YNiSb [P63/mmc], on the lattice of YNiAs by DFT (LDA) => density of states within about 0.2 eV of the Fermi energy 0.457 states/eV per atom, maximum spin magnetic moment on a single atom 0.000 μB
CaAg3Ga2 [Cmmm], +1% biaxial strain in the (001) plane by DFT (r2SCAN) => density of states within about 0.2 eV of the Fermi energy 0.333 states/eV per atom, E(ε) − E(0) 1.556 meV per atom, average in-plane stress (tensile positive) 1.241 GPa
CaPtAgGe2 [F222], on the lattice of SrPtAgGe2 by PBEsol+SOC => density of states within about 0.2 eV of the Fermi energy 0.470 states/eV per atom
hcp magnesium [P63/mmc], -3.6% uniaxial strain along [11-20] by hybrid DFT (HSE06) => density of states within about 0.2 eV of the Fermi energy 0.352 states/eV per atom, average vF 10.49 10⁵ m/s
nickel(II) oxide [P3m1] by AM05 => density of states within about 0.2 eV of the Fermi energy 0.922 states/eV per atom, spin polarization around the Fermi energy -47.55 %, maximum spin magnetic moment on a single atom 1.389 μB; vs measured: NiO (rock salt, Fm-3m): ordered moment 2 μB (for Ni)
V2WTa2 [R-3m], on the lattice of V2WMo2 by DFT (PBEsol) => density of states within about 0.2 eV of the Fermi energy 1.147 states/eV per atom, intraband plasma frequency ωp (isotropic average) 7.287 eV, in-plane Drude plasma frequency 7.150 eV, Drude ħω_p (c-axis component) 7.555 eV, ρ × λ (directional average) 5.003 10⁻¹⁶ Ω m², bulk resistivity × MFP, basal plane 5.039 10⁻¹⁶ Ω m²
ordered Pd2In0.5Ga0.5Al2 [C2/m] by DFT (r2SCAN) => density of states within about 0.2 eV of the Fermi energy 0.239 states/eV per atom
Cu3AsSe4 [P-43m] by rMS-RPBEl => density of states within about 0.2 eV of the Fermi energy 0.399 states/eV per atom
CoNi2Ga [P4/mmm], -1% uniaxial strain along [001] by DFT (PBEsol) => density of states within about 0.2 eV of the Fermi energy 1.087 states/eV per atom, average vF 2.056 10⁵ m/s, spin polarization around the Fermi energy -70.46 %, maximum spin magnetic moment on a single atom 1.250 μB, E(ε) − E(0) 0.545 meV per atom, σ_uniaxial (tensile > 0) -1.463 GPa
CaAg5 [F-43m] by DFT (PBEsol) => density of states within about 0.2 eV of the Fermi energy 0.429 states/eV per atom
ZnZr2Sn [I4/mmm] by r²SCAN-L => density of states within about 0.2 eV of the Fermi energy 0.622 states/eV per atom, average vF 4.465 10⁵ m/s
Fe2Ga [I4/mcm] by hybrid DFT (HSE06) => density of states within about 0.2 eV of the Fermi energy 0.286 states/eV per atom, spin polarization around the Fermi energy -11.40 %, maximum spin magnetic moment on a single atom 3.158 μB
TiPdPtAu [I-4m2] by DFT (r2SCAN) => density of states within about 0.2 eV of the Fermi energy 0.373 states/eV per atom, average vF 4.994 10⁵ m/s, intraband plasma frequency ωp (isotropic average) 4.201 eV, in-plane Drude plasma frequency 3.801 eV, Drude ħω_p (c-axis component) 4.905 eV, ρ × λ (directional average) 15.49 10⁻¹⁶ Ω m²
Ti3S2Se4 [P3m1] by DFT (r2SCAN) => density of states within about 0.2 eV of the Fermi energy 0.199 states/eV per atom
TiTaWRu3 [P3m1] by DFT (r2SCAN) => density of states within about 0.2 eV of the Fermi energy 1.185 states/eV per atom, intraband plasma frequency ωp (isotropic average) 3.616 eV, in-plane Drude plasma frequency 3.482 eV, Drude ħω_p (c-axis component) 3.870 eV, ρ × λ (directional average) 10.12 10⁻¹⁶ Ω m², bulk resistivity × MFP, basal plane 10.89 10⁻¹⁶ Ω m²
HfNbGe2 [R-3m] by hybrid DFT (HSE06) => density of states within about 0.2 eV of the Fermi energy 0.453 states/eV per atom, average vF 4.834 10⁵ m/s
ZrW3B4 [Pmm2] by optB88-vdW => density of states within about 0.2 eV of the Fermi energy 0.345 states/eV per atom
cobalt monosilicide [C2/m], on the lattice of PtSi by LDA (VWN) => density of states within about 0.2 eV of the Fermi energy 0.817 states/eV per atom, average vF 3.426 10⁵ m/s
TaWTi2C4 [P3m1], on the lattice of TaWMo2C4 by AM05 => density of states within about 0.2 eV of the Fermi energy 0.611 states/eV per atom
Ba2IrZnN [P4/mmm], +2% uniaxial strain along [110], other dimensions held by rev-vdW-DF2 => density of states within about 0.2 eV of the Fermi energy 0.506 states/eV per atom, E(ε) − E(0) 2.032 meV per atom, σ_uniaxial (tensile > 0) 1.258 GPa
AgCuSi [F-43m] by SCAN+rVV10 => density of states within about 0.2 eV of the Fermi energy 0.354 states/eV per atom, average vF 11.47 10⁵ m/s
BaIrGe [P4/nmm], -3% biaxial strain in the (001) plane by DFT (LDA) => density of states within about 0.2 eV of the Fermi energy 0.761 states/eV per atom
MgYPdRh [F-43m] by MS2 => density of states within about 0.2 eV of the Fermi energy 0.480 states/eV per atom, average vF 4.427 10⁵ m/s
YHfPt4Al2 [P-6m2] by v2-sregTM => density of states within about 0.2 eV of the Fermi energy 0.541 states/eV per atom